First-principles data

## V3AlH (space group P42/mnm)
r2SCAN meta-GGA results
bulk modulus: 174 GPa

## Cd1 Cu2 Se2 Si1 Te2 (space group Fmm2, no. 42)
derived from AMSET without the carriers' screening of phonons (r2SCAN's bands fitted to HSE06's, with spin-orbit coupling), and from the phonons' Boltzmann equation (r2SCAN+rVV10) results
peak figure of merit with holes at 600 K for the lattice scaled from 300 K: 0.48

## Ta2O3F3 (space group I213), (310) surface
r2SCAN meta-GGA results
surface energy: 0.84 J/m²

## Cu1 Ni1 O2 (space group C2/m, no. 12)
r2SCAN+U results
volume: 9.6 Å³ per atom